Bi2S2Te [C2/m], +1.5% uniaxial strain along [100] by HSE06+D3(BJ) => cell volume per atom 27.3 Å^3/atom
TiPt5P [#123] by PBEsol => C33 359.0 GPa, C44 65.02 GPa, polycrystalline Poisson's ratio ν (Hill average) 0.364, polycrystalline longitudinal sound velocity 4.568 km s⁻¹, vt (polycrystal) 2.115 km s⁻¹, Debye characteristic temperature from elastic data 287.8 K
ScHfW4 [#216] by HISS => DOS within ~0.2 eV of EF 0.625 states/eV per atom
Cu2AgB [#160] by PBEsol => C33 228.8 GPa, C44 39.31 GPa, direction-averaged Drude plasma frequency 6.492 eV, unscreened plasma energy in the basal plane 6.653 eV, c-axis Drude plasma frequency 6.158 eV, orientation-averaged ρλ product 9.782 10⁻¹⁶ Ω m²
Ba2AuBi [#225] by HSE06 => ΔEf -0.97 eV per atom
Pd2PtAl [#123] by SG4 => DOS within ~0.2 eV of EF 0.485 states/eV per atom, mean Fermi speed 6.148 10⁵ m/s, G_VRH 68.77 GPa, Hill Young's modulus EH 186.1 GPa, C11 299.9 GPa, C12 137.4 GPa
KTlO2 [#160] by PBEsol => theoretical energy gap 0.99 eV
Ge2SSe3 [#8], -3.6% (001) biaxial strain by rVV10 (remark: without LO-TO splitting) => top zone-centre optical mode 385 cm⁻¹
Zr6WPt [#139] by PBEsol => lowest q = 0 optical phonon frequency ν_opt (minus sign if imaginary) 98.46 cm⁻¹
Y2S3 [#15] by r2SCAN => maximum phonon frequency at Γ (simulation cell) 321.6 cm⁻¹
bcc SeF6 by SG4 => theoretical energy gap 4.55 eV
hexagonal VB2 by LDA => DOS within ~0.4 eV of EF 0.380 states/eV per atom